DFT results

Hg₂In(BC₄N₄)₃(CN)₄ (space group P3m1, #156) was studied in HSE06+D3, where its calculated VBM–CBM gap equals 6.1 eV. Within r2SCAN, the (0 1 1) surface plane of Mg₂AgAl (space group Cmcm, #63) is found to have a surface energy of 0.9 J/m². DyMg₅Sb₄ (space group P3̄m1, #164) was studied in r2SCAN, where its volume equals 27 A^3/atom. An interstitial C atom in fluorite-type CoSi₂ (space group Fm3̄m, #225) was studied in r2SCAN, where its binding energy Eb of one inserted C atom equals -3.14 eV, its relaxation volume Ω_rel of an interstitial carbon atom equals 11.5 Å^3 and its change in total magnetization of the cell upon insertion of one C atom equals 0.00 μ_B. Within PBEsol, Ni4Cu5 (space group I4/mmm) (remark: the magnetic order is undecided) is found to have a magnetization M of 0.1 μB per atom. Within r2SCAN, Pt₂Bi₃Sb (space group P2₁, #4) is found to have a ρ_calc of 12.53 g/cc, a formation energy with respect to competing phases of 16 meV per atom, an E_coh per atom of 3.76 eV per atom and a density of states at the Fermi energy of 0.25 per eV per atom. Within r2SCAN, Ba₂PbB₆O₁₂ (space group R3̄, #148) is found to have a G of 20 GPa and an elastic modulus of 53 GPa. Within r2SCAN+U, NiGeTeO₆ (space group P4₂nm, #102) is found to have a G of 113 GPa and an elastic modulus of 287 GPa. An interstitial H atom in PdSiSe₃ (space group C2/m, #12) was studied in r2SCAN+rVV10, against HSE06's band edges, where its deepest defect energy level (above the VBM or below the CBM, whichever is closer) equals 0.51 eV, its donor CTL below the CB minimum equals 0.51 eV, its acceptor transition level relative to the valence band maximum equals 1.72 eV and its formation energy of H_i⁺ at the VBM equals 0.26 eV. Within HSE06, Ba₄Nb₂O₉ (space group P6₃/m, #176) is found to have a volume of 18 A^3/atom. HoZr₂Pb (space group Cmcm, #63) was studied in r2SCAN, where its compression modulus equals 78 GPa. Within HSE06, CaBiMgTaO6 (space group Pc) is found to have a calculated minimum vertical gap between the valence and conduction bands of 4.59 eV, a calculated energy gap including spin-orbit interaction of 3.73 eV, a ρ_calc of 7.49 g/cc and a formation energy with respect to competing phases of 23 meV per atom. Al₂V₂O₇ (space group C2/c, #15) was studied in r2SCAN+U, where its G equals 56 GPa and its elastic modulus equals 148 GPa. Ba₂InO₄ (space group I4/mmm, #139) was studied in r2SCAN+rVV10, where its compression modulus equals 102 GPa. Within r2SCAN, NaCaPt₂Ge (space group C2, #5) is found to have a volume of 20 A^3/atom. Ga₃₅AlSe₃₆ (space group P3m1, #156) was studied in HSE06+D3, where its calculated VBM–CBM gap equals 1.8 eV.